Crystal	Symmetry	Functional	Remark	ΔEf [eV per atom]
Ni4IrLa2Sb3	P-4m2	vdW-DF-C09	doubtful: it includes the strain energy of another functional's geometry	-0.50